{"formula": "Yb₂PdPtSb₂", "sg": "P4̄m2, no. 115", "case": "1/1 superlattice", "xc": "WC", "density of states N(E) averaged over approximately EF ± 0.4 eV [states/eV per atom]": 5.340}
{"formula": "Nb2CrIr", "sg": "P4/mmm", "xc": "r2SCAN-L", "density of states N(E) averaged over approximately EF ± 0.4 eV [states/eV per atom]": 0.748}
{"formula": "FeRuNi2Au4", "sg": "P4mm", "case": "1 + 1 superlattice", "xc": "DFT (r2SCAN)", "remark": "doubtful: the cells may be in different spin or electronic states, so their differences needn't come from the stated change", "enthalpy of formation [eV per atom]": 0.1}
{"formula": "La₂FeRuAl₆", "sg": "P4/mmm, no. 123", "case": "1/1 superlattice", "xc": "DFT (r2SCAN)", "mean atomic volume [Å³ per atom]": 20}
{"formula": "BaSrGaNbO6", "sg": "F-43m", "case": "1 + 1 superlattice", "xc": "N12", "mean atomic volume [Å³ per atom]": 12}
{"formula": "L10 VIr", "sg": "P4/mmm, no. 123", "xc": "DFT-PBEsol", "density of states N(E) averaged over approximately EF ± 0.4 eV [states/eV per atom]": 1.074}
{"formula": "ordered Ta₀.₅Nb₀.₅Ir₃", "sg": "P3̄m1, no. 164", "case": "2/2 superlattice", "xc": "hybrid DFT (HSE06)", "density of states N(E) averaged over approximately EF ± 0.4 eV [states/eV per atom]": 0.270}
{"formula": "RhPt₂Al₂", "sg": "Cmmm, no. 65", "xc": "DFT-PBEsol", "mean atomic volume [Å³ per atom]": 14}